| compound | space group | system | functional | remark | result |
|---|---|---|---|---|---|
| InGaZnO4 | P2/m | Os on Ga's site, Ga and Zn ordered in rows, charge +3, spin 1, about Cs symmetry, nucleus: Ga with 4 O at 1.83 to 1.93 Å, 3.28 Å from the atom with the most spin | HSE06 hybrid DFT | the isotropic part lacks core polarization | principal ⁶⁹Ga hyperfine value (smallest in size) 13.0 MHz; principal ⁶⁹Ga hyperfine value (middle in size) 13.5 MHz; principal ⁶⁹Ga hyperfine value (largest in size) 18.0 MHz |
| bare TiN(100) | - | MoCl5 adsorbed on a full inhibitor layer of hexafluoroacetylacetone (enol) (bound by Hhfac → C5HO2F6* + ½ H2; 2.8 per nm²), 1.78 nm² cell | transition-state theory on optB88-vdW//r²SCAN+rVV10 | not checked against measurements; the adsorbed precursor is ionized, so this holds only at about one per cell; with estimated vibrations | Arrhenius activation energy of molecular desorption (400 °C) 0.67 eV; log10 of the rate constant of molecular desorption in s⁻¹ (250 °C) 10.3; log10 of the rate constant of molecular desorption in s⁻¹ (400 °C) 11.8; log10 of the rate constant of molecular desorption in s⁻¹ (550 °C) 12.7 |
| peroxide O-O bond arising from self-trapping of holes (net charge +2) in amorphous In-Ga-Zn-O with [In]:[Ga]:[Zn] = 1:3:6 | - | in a few-Å radius around an O site at the VB edge, original nearest neighbors Zn 1.83 Å, Zn 1.84 Å, Zn 1.89 Å | DD-PBE0 | a learned potential made the glass; not checked against measurements, and a related check on crystals missed; one site in one model | transition level below conduction band (+2/0) 2.73 eV; transition level above valence band (+2/0) 1.07 eV |
| gas-phase reaction IrCp(CO)2 → IrCp(CO) + CO | - | - | r²SCAN-D4//PBE0-D3(BJ) | not checked against measurements; a ground state's spin is unsure | bond dissociation enthalpy at 298 K 299.6 kJ/mol |
| Ru(EtCp)2 adsorbed on bare NiSi(010), in the setting Pnma, whose b is the shortest axis | - | molecular adsorbate, areal density 0.44 nm⁻² | r²SCAN+rVV10 | the thin slab distorts; the surface is metastable, as it has a lower form | deformation energy of the surface 0.04 eV; deformation energy of the adsorbate 0.32 eV; interaction energy of the deformed adsorbate and surface -1.57 eV; nonlocal dispersion term of the adsorption energy -0.76 eV |
| manganese at the Σ5 (210)[001] symmetric tilt grain boundary in bcc molybdenum | - | segregation site: most compressed Mo, boundary area per solute atom = 0.89 nm² | r2SCAN meta-GGA | this method missed its lab check | segregation energy from a substitutional site in bulk Mo (negative if bound) -0.26 eV |
| amorphous HfO2 with 6.7 OH/nm² | - | reaction [C4H10O3P]H* + HfCl4 → [C4H10O3P]HfCl3* + HCl at a full inhibitor layer of butylphosphonic acid (bound by BuPO3H2 + OH* → PC4H10O3* + H2O; 3.3 per nm²), 1.19 nm² surface unit cell | r²SCAN+rVV10 | not checked against measurements; an unconfirmed saddle; one patch of a glass that a learned potential made | transition-state energy (relative to the separated reactants) -0.78 eV; activation barrier (from the adsorbed state) 0.52 eV |
| pseudomorphic Os on Ti(0001) | - | - | rev-vdW-DF2 | the same calculation in r2SCAN+rVV10 missed its lab check on wetting; the slab's magnetism may be an artefact; includes a change of the substrate itself | energy per atom to add monolayer 1 from the unstrained bulk metal (negative if it wets) -0.05 eV; energy per atom to add monolayer 2 from the unstrained bulk metal 0.89 eV; change in surface energy from the first monolayer, against the bulk metal -0.10 J/m²; binding energy per atom of the first monolayer against free atoms (positive if bound) 8.76 eV; energy per atom to bury the first monolayer under the substrate's top layer -0.37 eV |
| wurtzite ZnO with uncompensated vacancies on 4.17% of the O sites | - | stress-free, Zn48O46 cell | HSE06 hybrid DFT | not checked against measurements | static permittivity perpendicular to c (at fixed strain) 8.93; static permittivity along c (at fixed strain) 9.75 |
| amorphous Al2O3 with 7.2 OH/nm² | - | inhibitor layer of 1-octanethiol (bound by OctSH + OH* → C8H17S* + H2O), inhibitor coverage 0.9 nm⁻² (molecules), 1.11 nm² cell | r²SCAN+rVV10 | one patch of a glass that a learned potential made; the slab has a lower form | highest occupied level of the slab (relative to vacuum) -5.36 eV; lowest unoccupied level of the slab (relative to vacuum) -2.29 eV |
| B at the coincidence interface of Rh(111) with Ti-terminated TiN(111) | - | one solute atom per 1.00 nm², matched at 16:13 surface cells, rotated by 13.9°, TiN strained by -0.4% and -0.4% | DFT (PBEsol) | the same calculation in r2SCAN missed its lab check; an idealized interface, with no sites tried inside the TiN; the conductor would break within itself first | Rice-Wang change in the work of separation per solute atom (negative if embrittling) (solute on the Rh fracture surface) 0.00 eV |
| the gas-phase ion-pair formation e⁻ + GeH3(iBu) → GeH2(iBu)⁺ + H⁻ + e⁻ | - | - | CCSD(T)//ωB97X-D3(BJ) | not checked against measurements | thermochemical threshold energy at 0 K 9.81 eV |
| amorphous In-Ga-Zn oxide (In:Ga:Zn = 1:2:1) | - | O atom (neighbours Ga at 1.86 Å (which has 5 O), Zn at 1.91 Å (4 O), In at 2.06 Å (5 O); 2.53 Å from the defect) at an O vacancy (charge +2; the missing O was bonded to 1 In and 2 Ga; nearest metals In at 1.8 Å, Ga at 1.9 Å, Ga at 2.2 Å, Ga at 3.5 Å and Zn at 3.7 Å) | HSE06 on r²SCAN geometries | such values missed their lab check; a learned potential made the glass; includes a lasting rearrangement of the glass | quadrupole coupling C_Q of ¹⁷O 5.61 MHz; field-gradient asymmetry η 0.51 |
| ordered Hf0.5Zr0.5O2 | Pc | complex formed by O-site F and interstitial H, polar orthorhombic phase, Hf and Zr in alternate (001) planes, charge +1, spin 1/2, on the O site with 1 Hf and 2 Zr at a mean 2.11 Å, about C1 symmetry, nucleus: O with 2 Hf at 2.14 to 2.18 Å and 2 Zr at 2.14 to 2.18 Å, 2.18 Å from the atom with the most spin | HSE06 hybrid DFT | this charge is never the stable one | principal ¹⁷O hyperfine value (smallest in size) 2.98 MHz; principal ¹⁷O hyperfine value (middle in size) 4.31 MHz; principal ¹⁷O hyperfine value (largest in size) -16.6 MHz; core-polarization part of the isotropic ¹⁷O hyperfine coupling 3.90 MHz |
| Al(CH3)2Cl2(ads) + TiCl3(ads) → Ti(CH3)Cl3(ads) + Al(CH3)Cl2(ads) on Al-terminated γ-TiAl(110) | - | - | harmonic transition-state theory on r²SCAN+rVV10//rev-vdW-DF2 | the same calculation in rev-vdW-DF2 missed its lab check on barriers; the saddle is only one stage's, and another may be higher; DFT didn't follow the whole path; the saddle is mainly another motion than the bond's breaking; the slab's lower magnetic state isn't used | log10 of the backward rate constant in s⁻¹ (300 °C, per site at unit coverages) -0.1 |
| gas-phase reaction Ru(tmm)(CO)2 + SiH3NHSiH3 → RuH(N(SiH3)2)(tmm)(CO)2 | - | second reactant: a molecular model of an imide bridge; surface modeled: silicon nitride; tmm: trimethylenemethane | ωB97M-V//ωB97X-D3(BJ) | - | Eckart tunneling factor at the highest transition state (100 °C, singlet path) 1; Eckart tunneling factor at the highest transition state (200 °C, singlet path) 1; Eckart tunneling factor at the highest transition state (300 °C, singlet path) 1; Eckart tunneling factor at the highest transition state (400 °C, singlet path) 1 |
| amorphous In-Ga-Zn-O (In:Ga:Zn = 3:1:1) | - | In atom (bonded to 5 O; 3.03 Å from the defect) at interstitial H (charge +1; as a hydroxyl; nearest metals In at 2.6 Å, In at 2.7 Å, In at 2.8 Å, Ga at 2.8 Å and In at 3.0 Å) | r2SCAN meta-GGA | not checked against measurements; a learned potential made the glass; without the cell's charged background, about 0.2 eV higher per unit of positive charge; with the core hole its sign may differ | initial-state In 1s binding-energy shift (relative to its element's mean in the defect-free film) 0.09 eV; initial-state In 1s binding-energy shift (relative to the same atom without the defect) 0.18 eV |
| gallium nitride (GaN) | - | Ga-site Ni, charge -1, spin 1, about C1 symmetry, nucleus: Ni with 4 N at 2.01 to 2.03 Å, part of the defect and with the most spin | DD-PBE0 on HSE06 geometries | - | net spin on the atom (in its Voronoi cell) 1.679 electrons |
| zincblende boron phosphide | F-43m | B-site Sb | HSE06 hybrid DFT | this charge state isn't settled | distance from the Sb atom to its nearest neighbour, P (charge 0) 2.35 Å; displacement of the Sb atom from the lattice site (charge 0) 0.25 Å |
| amorphous In-Ga-Zn-O (In:Ga:Zn = 2:1:3) | - | O atom (bonded to 2 In and 2 Zn; 3.69 Å from the defect) at interstitial H (charge -1; as a hydroxyl; nearest metals Zn at 2.4 Å, Zn at 2.6 Å, In at 2.7 Å, In at 2.7 Å and Zn at 2.8 Å) | r2SCAN meta-GGA | not checked against measurements; a learned potential made the glass; it may ionize in a larger cell; metals trap two of the electrons, and in HSE06 such forms are almost never as stable as charge +1; includes a lasting rearrangement of the glass; without the cell's charged background, about 0.2 eV higher per unit of positive charge; with the core hole its sign may differ | initial-state O 1s binding-energy shift (relative to its element's mean in the defect-free film) 0.22 eV; initial-state O 1s binding-energy shift (relative to the same atom without the defect) -0.14 eV |
| Cu3Pd | Pm-3m | superlattice extrinsic stacking fault on (111), with a shift of 1/3[-1-12] on each of two neighbouring planes | r2SCAN meta-GGA | this method missed its lab check | fault energy 10.8 mJ/m² |
| reactant-side complex (WCl5 + HOSiH2OSiH2OH → W(OSiH2OSiH2OH)Cl4 + HCl, gas phase) | - | doublet; second reactant: a molecular model of a pair of neighbouring silanols; surface modeled: silica | ωB97M-V//ωB97X-D3(BJ) | not checked against measurements; strong spin-orbit coupling is left out | enthalpy at 298 K relative to the separated reactants -85.9 kJ/mol |
| gas-phase dissociation MoMe(CO)3 → Mo(CO)3 + CH3 | - | - | CCSD(T)//ωB97X-D3(BJ) | not checked against measurements | bond dissociation energy at 0 K 1.60 eV |
| additional O atom in a-WN | - | mean over cells, most stable site half filled in equilibrium with ideal triplet O2 gas | RPBE on rescaled r²SCAN geometries | not checked against measurements; the glass itself settled at a site, which makes this unsure; a learned potential made the glass | log10 of the gas pressure in bar (25 °C) -57.0; log10 of the gas pressure in bar (100 °C) -43.5; log10 of the gas pressure in bar (400 °C) -19.8 |